Computed values

Q: What does r2SCAN give for cubic CrSrNaH$_6$ in F$\bar{4}$3m, #216?
A: The current spin polarization P (maximized over direction) is 0.0 %, the maximum altermagnetic spin splitting is 0.00 eV and the average altermagnetic spin splitting is 0.000 eV.

Task: estimate the r2SCAN+U result for orthorhombic V$_2$O$_3$ (vanadium trioxide) in Ibca, #73.
Answer: current spin polarization P (maximized over direction) 0.0 %, maximum altermagnetic spin splitting 0.00 eV and average altermagnetic spin splitting 0.000 eV

Task: estimate the r2SCAN+rVV10 result for tetragonal SnMn$_2$O$_6$ in P4$_2$/mnm, #136.
Answer: current spin polarization P (maximized over direction) 0.0 %, maximum altermagnetic spin splitting 0.00 eV, average altermagnetic spin splitting 0.000 eV and energy of the lowest non-altermagnetic order relative to the lowest altermagnetic order -13.1 meV per magnetic atom

Q: What does r2SCAN+U+rVV10 give for monoclinic FeAgNa$_2$Cl$_6$ in P2$_1$/c, #14?
A: The current spin polarization P (maximized over direction) is 0.0 %, the maximum altermagnetic spin splitting is 0.00 eV, the average altermagnetic spin splitting is 0.000 eV and the energy of the lowest non-altermagnetic order relative to the lowest altermagnetic order is -1.7 meV per magnetic atom.

Q: What does r2SCAN+U give for monoclinic FeOHCl in Cc, #9?
A: The current spin polarization P (maximized over direction) is 0.0 %, the maximum altermagnetic spin splitting is 0.00 eV, the average altermagnetic spin splitting is 0.000 eV and the energy of the lowest non-altermagnetic order relative to the lowest altermagnetic order is -0.4 meV per magnetic atom.

Task: estimate the r2SCAN+U result for tetragonal WMnLaSrO$_6$ in I$\bar{4}$, #82.
Answer: current spin polarization P (maximized over direction) 0.0 %, maximum altermagnetic spin splitting 0.00 eV and average altermagnetic spin splitting 0.000 eV

Q: What does r2SCAN+rVV10 give for CsVO2 in I-42d?
A: The current spin polarization P (maximized over direction) is 0.0 %, the maximum altermagnetic spin splitting is 0.00 eV, the average altermagnetic spin splitting is 0.000 eV and the energy of the lowest non-altermagnetic order relative to the lowest altermagnetic order is -27.4 meV per magnetic atom.

Task: estimate the r2SCAN+U result for monoclinic FeO (ferrous oxide) in C2/c, #15.
Answer: current spin polarization P (maximized over direction) 0.0 %, maximum altermagnetic spin splitting 0.00 eV, average altermagnetic spin splitting 0.000 eV and energy of the lowest non-altermagnetic order relative to the lowest altermagnetic order -18.6 meV per magnetic atom

Q: What does r2SCAN give for Fe2S3 in Cc?
A: The current spin polarization P (maximized over direction) is 0.0 %, the maximum altermagnetic spin splitting is 0.00 eV, the average altermagnetic spin splitting is 0.000 eV and the energy of the lowest non-altermagnetic order relative to the lowest altermagnetic order is -10.7 meV per magnetic atom.

Q: What does r2SCAN+U give for tavorite-type ferric hydroxysulfate in C2/c, #15?
A: The current spin polarization P (maximized over direction) is 0.0 %, the maximum altermagnetic spin splitting is 0.00 eV, the average altermagnetic spin splitting is 0.000 eV and the energy of the lowest non-altermagnetic order relative to the lowest altermagnetic order is -5.3 meV per magnetic atom.

Task: estimate the r2SCAN result for tetragonal V$_2$CsS$_2$F in P4/mmm, #123.
Answer: current spin polarization P (maximized over direction) 0.0 %, maximum altermagnetic spin splitting 0.00 eV, average altermagnetic spin splitting 0.000 eV and energy of the lowest non-altermagnetic order relative to the lowest altermagnetic order -0.3 meV per magnetic atom

Task: estimate the r2SCAN+U result for monoclinic FeMnF$_6$ in P2/c, #13.
Answer: current spin polarization P (maximized over direction) 0.0 %, maximum altermagnetic spin splitting 0.00 eV, average altermagnetic spin splitting 0.000 eV and energy of the lowest non-altermagnetic order relative to the lowest altermagnetic order -13.7 meV per magnetic atom

Task: estimate the r2SCAN result for monoclinic OsGaSrO$_5$ in C2/c, #15.
Answer: current spin polarization P (maximized over direction) 0.0 %, maximum altermagnetic spin splitting 0.00 eV, average altermagnetic spin splitting 0.000 eV and energy of the lowest non-altermagnetic order relative to the lowest altermagnetic order -19.5 meV per magnetic atom

Task: estimate the r2SCAN+rVV10 result for monoclinic RuAlO$_4$ in C2/m, #12.
Answer: current spin polarization P (maximized over direction) 0.0 %, maximum altermagnetic spin splitting 0.00 eV and average altermagnetic spin splitting 0.000 eV

Task: estimate the r2SCAN result for double perovskite OsInSr$_2$O$_6$.
Answer: current spin polarization P (maximized over direction) 0.0 %, maximum altermagnetic spin splitting 0.00 eV, average altermagnetic spin splitting 0.000 eV and energy of the lowest non-altermagnetic order relative to the lowest altermagnetic order -1.8 meV per magnetic atom

Task: estimate the r2SCAN+rVV10 result for 2H-barium manganite in P6$_3$/mmc, #194.
Answer: current spin polarization P (maximized over direction) 0.0 %, maximum altermagnetic spin splitting 0.00 eV, average altermagnetic spin splitting 0.000 eV and energy of the lowest non-altermagnetic order relative to the lowest altermagnetic order -1.8 meV per magnetic atom

Q: What does r2SCAN+U give for orthorhombic AlFe$_2$O$_4$ in Imma, #74?
A: The current spin polarization P (maximized over direction) is 0.0 %, the maximum altermagnetic spin splitting is 0.00 eV, the average altermagnetic spin splitting is 0.000 eV and the energy of the lowest non-altermagnetic order relative to the lowest altermagnetic order is -13.0 meV per magnetic atom.

Q: What does r2SCAN+U give for BiFe2F3 in C2?
A: The current spin polarization P (maximized over direction) is 0.0 %, the maximum altermagnetic spin splitting is 0.00 eV, the average altermagnetic spin splitting is 0.000 eV and the energy of the lowest non-altermagnetic order relative to the lowest altermagnetic order is -10.3 meV per magnetic atom.

Q: What does r2SCAN+U give for TiTcO4 in P21/c?
A: The current spin polarization P (maximized over direction) is 0.0 %, the maximum altermagnetic spin splitting is 0.00 eV, the average altermagnetic spin splitting is 0.000 eV and the energy of the lowest non-altermagnetic order relative to the lowest altermagnetic order is -84.7 meV per magnetic atom.

Q: What does r2SCAN give for KCuMnF6 in C2/c?
A: The current spin polarization P (maximized over direction) is 0.0 %, the maximum altermagnetic spin splitting is 0.00 eV and the average altermagnetic spin splitting is 0.000 eV.

Q: What does r2SCAN give for monoclinic Ba$_2$CuP$_2$O$_8$ in C2/m, #12?
A: The current spin polarization P (maximized over direction) is 0.0 %, the maximum altermagnetic spin splitting is 0.00 eV and the average altermagnetic spin splitting is 0.000 eV.

Task: estimate the r2SCAN+U result for thortveitite-type manganous pyrophosphate in C2/m, #12.
Answer: current spin polarization P (maximized over direction) 0.0 %, maximum altermagnetic spin splitting 0.00 eV and average altermagnetic spin splitting 0.000 eV

Task: estimate the r2SCAN result for orthorhombic CrCuLi$_2$O$_4$ in Imma, #74.
Answer: current spin polarization P (maximized over direction) 0.0 %, maximum altermagnetic spin splitting 0.00 eV, average altermagnetic spin splitting 0.000 eV and energy of the lowest non-altermagnetic order relative to the lowest altermagnetic order -76.2 meV per magnetic atom

Q: What does r2SCAN+U give for trigonal Li$_2$VO$_2$F (lithium vanadium oxyfluoride) in P$\bar{3}$m1, #164?
A: The current spin polarization P (maximized over direction) is 0.0 %, the maximum altermagnetic spin splitting is 0.00 eV and the average altermagnetic spin splitting is 0.000 eV.

Task: estimate the r2SCAN result for MnFeO2(OH)2 in P21.
Answer: current spin polarization P (maximized over direction) 0.0 %, maximum altermagnetic spin splitting 0.00 eV, average altermagnetic spin splitting 0.000 eV and energy of the lowest non-altermagnetic order relative to the lowest altermagnetic order -20.3 meV per magnetic atom

Q: What does r2SCAN+U give for rhombohedral Co$_2$O$_3$ (cobalt sesquioxide) in R$\bar{3}$c, #167?
A: The current spin polarization P (maximized over direction) is 0.0 %, the maximum altermagnetic spin splitting is 0.00 eV and the average altermagnetic spin splitting is 0.000 eV.

Task: estimate the r2SCAN result for tetragonal MnNaP in P4/nmm, #129.
Answer: current spin polarization P (maximized over direction) 0.0 %, maximum altermagnetic spin splitting 0.00 eV and average altermagnetic spin splitting 0.000 eV

Q: What does r2SCAN+U give for gamma-Fe2SiO4 in Fd-3m?
A: The current spin polarization P (maximized over direction) is 0.0 %, the maximum altermagnetic spin splitting is 0.00 eV, the average altermagnetic spin splitting is 0.000 eV and the energy of the lowest non-altermagnetic order relative to the lowest altermagnetic order is -4.5 meV per magnetic atom.

Q: What does r2SCAN give for Li2MnTeSe in R3m?
A: The current spin polarization P (maximized over direction) is 0.0 %, the maximum altermagnetic spin splitting is 0.00 eV and the average altermagnetic spin splitting is 0.000 eV.

Q: What does r2SCAN+U give for MnFeO(PO4) in C2/c?
A: The current spin polarization P (maximized over direction) is 0.0 %, the maximum altermagnetic spin splitting is 0.00 eV, the average altermagnetic spin splitting is 0.000 eV and the energy of the lowest non-altermagnetic order relative to the lowest altermagnetic order is -4.9 meV per magnetic atom.

Q: What does r2SCAN give for monoclinic AgLi$_2$F$_4$ in C2/c, #15?
A: The current spin polarization P (maximized over direction) is 0.0 %, the maximum altermagnetic spin splitting is 0.00 eV, the average altermagnetic spin splitting is 0.000 eV and the energy of the lowest non-altermagnetic order relative to the lowest altermagnetic order is -2.6 meV per magnetic atom.

Task: estimate the r2SCAN+rVV10 result for orthorhombic TaOsRbO$_6$ in Imma, #74.
Answer: current spin polarization P (maximized over direction) 0.0 %, maximum altermagnetic spin splitting 0.00 eV, average altermagnetic spin splitting 0.000 eV and energy of the lowest non-altermagnetic order relative to the lowest altermagnetic order -5.7 meV per magnetic atom